Simulation summary

Calculations on ZnHg4Se2Te3 [I-4m2, no. 119] with PBEsol yield a frequency of the lowest Γ-point optical mode (negative values denote imaginary frequencies) of 16.35 1/cm.
With r²SCAN, we obtain for IrCuO4 (iridium copper oxide) [I41md, no. 109] a frequency of the lowest Γ-point optical mode (negative values denote imaginary frequencies) of 131.2 1/cm.
With PBEsol, we obtain for the Sc-Mn-In compound ScMn2In4 [I4/mmm, no. 139] a frequency of the lowest Γ-point optical mode (negative values denote imaginary frequencies) of 56.75 1/cm.
With SevenNet-0 (machine-learned potential), we obtain for NaZnAsO4 [I-4, no. 82] a frequency of the lowest Γ-point optical mode (negative values denote imaginary frequencies) of 117.6 1/cm.
Calculations on the V-Mo compound VMo2 [P-3m1, no. 164] with PET-OMat-S (machine-learned potential) yield a frequency of the lowest Γ-point optical mode (negative values denote imaginary frequencies) of 210.4 1/cm.
Calculations on Na2HI [P4/mmm, no. 123] with PBEsol yield a frequency of the lowest Γ-point optical mode (negative values denote imaginary frequencies) of -188.0 1/cm, an average ε_∞ of 3.387, a photon energy at which the absorption coefficient reaches 10 μm⁻¹ of 3.397 eV, an optical reflectance for 589 nm light of 11.68 %, an index of refraction n for 589 nm light of 2.038 and an optical constant k at λ = 589 nm of 0.000.
With PET-OMAD-S (machine-learned potential), we obtain for the Zr-Pd-Sn compound ZrPdSn [Pnma, no. 62] a frequency of the lowest Γ-point optical mode (negative values denote imaginary frequencies) of 58.73 1/cm.
Calculations on Tl2TeCl4Br2 [I4/mmm, no. 139] with PBEsol yield a frequency of the lowest Γ-point optical mode (negative values denote imaginary frequencies) of -51.72 1/cm, an average ε_∞ of 4.973 and a direction-averaged n(0) of 2.230.
Calculations on ZrPo [P63/mmc, no. 194] with HSE06 yield a frequency of the lowest Γ-point optical mode (negative values denote imaginary frequencies) of 78.45 1/cm.
With r²SCAN, we obtain for the Cu-Ag compound CuAg [P21/m, no. 11] a frequency of the lowest Γ-point optical mode (negative values denote imaginary frequencies) of 73.38 1/cm.
With PET-OMat-S (machine-learned potential), we obtain for the Mg-Ni-Zn compound MgNiZn10 [Imm2, no. 44] a frequency of the lowest Γ-point optical mode (negative values denote imaginary frequencies) of 64.85 1/cm.
With PBEsol, we obtain for the Cu-Ni-Sn compound Cu2NiSn [P4/mmm, no. 123] (-1.5% uniaxial strain parallel to [110]) a frequency of the lowest Γ-point optical mode (negative values denote imaginary frequencies) of 121.7 1/cm.